Calculations on the (Ti<sub>Si</sub>–O<sub>i</sub>) defect complex in 4H-SiC (4H polytype, charge -2, on the Si site with 4 C at 1.88 to 1.89 Å, atom: Ti with 1 O at 1.90 Å and 4 C at 2.06 to 2.11 Å, part of the defect) with r2SCAN ΔSCF (remark: such values missed their lab check, which had only other elements) yield a Ti 2p XPS chemical shift vs. Ti on the Si site (q = 0) of -0.84 eV, a Ti 2p initial-state CLS vs. Ti_Si (q = 0) of -0.78 eV and a Ti 2p XPS shift due to final-state effects (referenced to titanium substituting for silicon in the 0 charge state) of -0.06 eV.